DFT (r2SCAN) predicts that an O atom (bonded to 2 In and 1 Ga; to 3 In and 1 Ga without the defect; 2.33 Å from the defect) at interstitial H (charge -1; as a hydroxyl; nearest metals Zn at 2.4 Å, Ga at 2.5 Å, In at 2.5 Å, In at 2.8 Å and Ga at 3.2 Å) in reduced-density amorphous InGaZnO4 (ρ = 5.53 g cm⁻³) (remark: such values missed their lab check; a learned potential made the glass; metals trap two of the electrons, and in HSE06 such forms are almost never as stable as charge +1; includes a lasting rearrangement of the glass) has a ¹⁷O quadrupolar coupling constant C_Q of 2.62 MHz and a quadrupole asymmetry parameter η of 0.89.